Computed values

According to rev-vdW-DF2, epitaxial Mo strained to the in-plane lattice of Rh(110) (remark: the same calculation in r2SCAN+rVV10 missed its lab check on wetting) has an energy per atom to add monolayer 1 from the unstrained bulk metal (negative if it wets) of 0.07 eV, an energy per atom to add monolayer 2 from the unstrained bulk metal of 0.28 eV, an energy per atom to add monolayer 3 from the unstrained bulk metal of 0.30 eV, a change in surface energy from the first monolayer, against the bulk metal of 0.10 J/m², a binding energy per atom of the first monolayer against free atoms (positive if bound) of 6.69 eV and an energy per atom to bury the first monolayer under the substrate's top layer of -0.70 eV.